1. amorphous ternary oxide containing indium and gallium in a mole ratio of 2 to 1, O atom (bonded to 1 In and 3 Ga; to 1 In and 2 Ga without the defect; 3.77 Å from the defect) at an O vacancy (charge +2; the missing O was bonded to 2 In and 2 Ga; nearest metals In at 1.8 Å, Ga at 2.1 Å, In at 2.2 Å, Ga at 2.6 Å and Ga at 3.4 Å): DFT-r2SCAN (remark: not checked against measurements; a learned potential made the glass; includes a lasting rearrangement of the glass; without the cell's charged background, about 0.2 eV higher per unit of positive charge; with the core hole its sign may differ) initial-state O 1s binding-energy shift (relative to its element's mean in the defect-free film) 0.08 eV, initial-state O 1s binding-energy shift (relative to the same atom without the defect) 0.46 eV
2. tetragonal MoSi2 [I4/mmm], hafnium diffusion via vacancies, replacing molybdenum, with a molybdenum-site vacancy as its partner: DFT-r2SCAN (remark: not checked against measurements; an upper bound; activation energies built on it missed their lab check) migration barrier (within the (001) plane) 6.16 eV, upper bound on the migration barrier (in all three dimensions) 8.72 eV, top of the highest hop in which the guest moves (above the lowest guest-vacancy pair) 4.15 eV
3. low-density amorphous InGaZnO4 (4.75 g/cm³), O atom (neighbours In at 2.00 Å (which has 5 O), In at 2.07 Å (6 O), In at 2.09 Å (5 O)), sample 5, generated by quenching, no defect introduced, smeared by 1 eV, energy axis anchored to the peak position measured for ZnO: r²SCAN with a full core hole (remark: not checked against measurements; a learned potential made the glass) peak cross-section of the O K-edge absorption (1st of 3 peaks) 0.92 Mb, peak cross-section of the O K-edge absorption (2nd of 3 peaks) 0.65 Mb, peak cross-section of the O K-edge absorption (3rd of 3 peaks) 0.68 Mb
4. monoclinic HfO2 [P21/c], tin–hydrogen defect pair (Sn_{Hf}–H_{i}), total magnetic moment 0 μB for q = -1 and 1 μB for q = -2, metastable configuration at q = -1: HISS (remark: one charge is never the lowest (negative U); the pair isn't bound at some charges; this method missed its lab check) transition level above valence band (-1/-2) 5.69 eV, transition level below conduction band (-1/-2) 0.89 eV
5. HfSSe (S-Hf-Se from the bottom) on ZrS2 bilayer in AbC AbC stacking, site order bottom to top, uppercase = anion, coherently strained layers: optB86b-vdW (remark: not checked against measurements; sensitive to the choice of valence shells) interlayer spacing between the facing atomic planes 2.939 Å
6. the reaction Ni(CO)4* → Ni(CO)3* + CO* on Ni-terminated δ-Ni2Si(100) (axes b < a < c) precovered with 22.9 Ni per nm², 1.05 nm² cell: rev-vdW-DF2 (remark: this method missed its lab check on clean surfaces' barriers) energy of the transition state relative to the gas-phase reactant -2.95 eV
7. O vacancy near the SiO2 interface on the polar faces of 4H-SiC (model 3), 2.7 Å inside the amorphous SiO2 layer from interface 1, which it forms with the Si face ((0001)) of 4H-SiC, at a site with 2 bonds to Si: DFT-HSE06 (remark: one site in one model; a metastable level; this method missed its lab check; includes rebonding) mass-weighted displacement ΔQ between the charge states (+1/0) 9.1 amu^½ Å
8. diamond cubic Si [Fd-3m], In on Si's site next to interstitial Co, charge 0, spin 1, about C3v symmetry, nucleus: Si with 4 Si at 2.36 to 2.39 Å and 1 Co at 2.73 Å, 2.73 Å from the atom with the most spin, mean of 3 alike: r²SCAN on HSE06 geometries net spin on the atom (in its Voronoi cell) -0.009 electrons
9. Hf on Si's site near the interface of orthorhombic Hf0.5Zr0.5O2(100) on amorphous SiO2, 2.1 Å into the amorphous SiO2 from interface 2, at a site bonded to 4 O: DFT-HSE06 (remark: one site in one model; a metastable level; includes a wider rearrangement of the stack; not converged with the cell's size; this method missed its lab check; includes rebonding) vertical level above valence band of orthorhombic Hf0.5Zr0.5O2 (charge +1 to 0) 3.47 eV, relaxation energy after the vertical transition (charge +1 to 0) 1.79 eV, vertical level above valence band of orthorhombic Hf0.5Zr0.5O2 (charge 0 to +1) 0.18 eV, relaxation energy after the vertical transition (charge 0 to +1) 1.49 eV, mass-weighted displacement ΔQ between the charge states (+1/0) 4.5 amu^½ Å
10. SiCl4 on Si-terminated NiSi2(111) with a preadsorbed CH3 density of 3.5 × 10¹⁴ cm⁻², simulation cell of 1.15 nm² in the surface plane: rev-vdW-DF2 Cl-Si bond length within the adsorbate 2.04 Å
11. m-ZrO2(-111) (bare, then O exchanged for 2 Br, 5.3/nm²), recoil ejection of ZrBr2 from the surface, kick along the outward surface normal applied to ZrBr2 as a unit, 2 Zr-O and 2 Zr-Br surface bonds, Zr 1.93 Å beneath the topmost atom, 1.33 nm² supercell, T = 0 K: r²SCAN molecular dynamics (remark: not checked against measurements; it probably comes clear as an ion, and the cost of making it neutral is counted; may be off, as the trajectory didn't conserve energy well; the threshold for a recoil of one of its atoms alone could be quite different) threshold recoil energy (at which the Zr leaves as fragment of 1 Zr, 3 Br and 1 O) 11.8 eV
12. interface-adjacent O interstitial in the SiO2/GaN(1-100) heterostructure, 5.4 Å into the GaN from interface 1, bonded to 4 Ga at charge +2, bonded to 1 Ga + 1 N at charge 0, Fermi level at the VBM of GaN, against O2 molecules: HISS (remark: one site in one model; not checked against measurements) formation energy (charge 0) 1.51 eV